short-circuited V/KNbO₃/V heterostructure (tetragonal P4mm film, all layers (001)-oriented), 16 cation planes thick, ending in NbO2 below and KO above, bcc V strained to fit the film, abrupt single-domain model, polarized away from the top interface, planes counted from the interface that the polarization points away from
functional: r2SCAN+rVV10
remark: not checked against measurements; the electrode is strained by up to 5.8%
Fermi-level density of states of cation layer 7: 0.0022 per eV per cation
Fermi-level density of states of cation layer 8: 0.13 per eV per cation
Fermi-level density of states of cation layer 9: 0.0019 per eV per cation
Fermi-level density of states of cation layer 10: 0.13 per eV per cation
Fermi-level density of states of cation layer 11: 0.0019 per eV per cation
Fermi-level density of states of cation layer 12: 0.14 per eV per cation

ferroelectric Pca2_1 Hf₀.₅Zr₀.₅O₂(001) film sandwiched between Mo(110) electrodes under short-circuit conditions, 8 cation planes thick, ordered alloy, bcc Mo strained to fit the film, abrupt single-domain model, polarization counted from cubic fluorite, with Nb in place of the metal of the electrode's first plane at its top interface, polarized toward the top interface, planes counted from the interface that the polarization points away from
functional: r2SCAN+rVV10
remark: not checked against measurements
Fermi-level density of states of cation layer 7: 0.013 per eV per cation
Fermi-level density of states of cation layer 8: 0.22 per eV per cation

a shorted capacitor of polar (Pca21) HfO2 (001) between RhAl(110) electrodes, 8 cation planes thick, CsCl-type RhAl strained to fit the film, abrupt single-domain model, polarization counted from cubic fluorite, polarized from bottom to top, with one O moved from the film's outermost layer into the electrode at the bottom interface, one per 79 Å², neutral cell, planes counted from the interface that the polarization points away from
functional: r2SCAN+rVV10
remark: not checked against measurements; an electrode reconstructed
Fermi-level density of states of cation layer 7: 0.0038 per eV per cation
Fermi-level density of states of cation layer 8: 0.070 per eV per cation

a shorted capacitor of wurtzite Zn0.67Mg0.33O (0001) between Ti(0001) electrodes, 8 cation planes thick, ordered alloy with zigzag chains of the rarer cation, hcp Ti strained to fit the film, single domain, planes counted from the interface that the polarization points away from
functional: r2SCAN+rVV10
remark: not checked against measurements; an electrode reconstructed; an interface reacted
Fermi-level density of states of cation layer 7: 0.038 per eV per cation
Fermi-level density of states of cation layer 8: 0.12 per eV per cation

ferroelectric Pca2_1 HfO₂(001) film sandwiched between Ru(0001) electrodes under short-circuit conditions, 8 cation planes thick, hcp Ru strained to fit the film, abrupt single-domain model, polarization counted from cubic fluorite, polarized from bottom to top, with one O moved from the film's outermost layer into the electrode at the bottom interface, one per 79 Å², neutral cell, planes counted from the interface that the polarization points away from
functional: r2SCAN+rVV10
remark: not checked against measurements; the electrode is strained by up to 6.4%; the moved atom left the layer that it was put in
Fermi-level density of states of cation layer 7: 0.0060 per eV per cation
Fermi-level density of states of cation layer 8: 0.14 per eV per cation

ferroelectric Pca2_1 Hf₀.₅Zr₀.₅O₂(001) film sandwiched between W(110) electrodes under short-circuit conditions, 8 cation planes thick, ordered alloy, bcc W strained to fit the film, abrupt single-domain model, polarization counted from cubic fluorite, with Ta in place of the metal of the electrode's first plane at its top interface, polarized toward the top interface, planes counted from the interface that the polarization points away from
functional: r2SCAN+rVV10
remark: not checked against measurements
Fermi-level density of states of cation layer 7: 0.017 per eV per cation
Fermi-level density of states of cation layer 8: 0.28 per eV per cation

tetragonal P4mm PbZr₀.₅Ti₀.₅O₃(001) slab between two TiN(001) contacts held at the same potential, 17 cation planes thick, ending in PbO, ordered alloy, rock-salt TiN strained to fit the film, abrupt single-domain model, planes counted from the interface that the polarization points away from
functional: r2SCAN+rVV10
remark: not checked against measurements; the electrode is strained by up to 5.5%
Fermi-level density of states of cation layer 7: 2.4e-05 per eV per cation
Fermi-level density of states of cation layer 8: 6.5e-06 per eV per cation
Fermi-level density of states of cation layer 9: 1.2e-05 per eV per cation
Fermi-level density of states of cation layer 10: 4.2e-06 per eV per cation
Fermi-level density of states of cation layer 11: 0.00010 per eV per cation
Fermi-level density of states of cation layer 12: 7.5e-05 per eV per cation

short-circuited metal-insulator-metal stack (metal: Mo(110), insulator: wurtzite Al₀.₆₇Sc₀.₃₃N(0001)), 8 cation planes thick, ordered alloy with zigzag chains of the rarer cation, bcc Mo strained to fit the film, abrupt single-domain model, polarized from bottom to top, with one N moved from the film's outermost layer into the electrode at the top interface, one per 83 Å², neutral cell, planes counted from the interface that the polarization points away from
functional: r2SCAN+rVV10
remark: not checked against measurements
Fermi-level density of states of cation layer 7: 0.016 per eV per cation
Fermi-level density of states of cation layer 8: 0.075 per eV per cation